Simulation summary

Within DFT-r2SCAN, an oxygen divacancy (V$_\text{O}$–V$_\text{O}$) in monoclinic hafnium(IV) oxide (on the O site with 4 Hf neighbours at a mean 2.20 Å and the O site with 3 Hf neighbours at a mean 2.08 Å, net spin 0 μB at charge +2 and 1 μB at charge +1, in a metastable form at charge +2) (remark: the pair isn't bound at some charges; the host also self-traps holes; such energies were too low in their lab check) is found to have a vertical emission energy for radiative hole capture at charge state +1 of 2.03 eV and a vertical optical ionization energy, hole to the valence band, initial charge state +2 of 3.60 eV.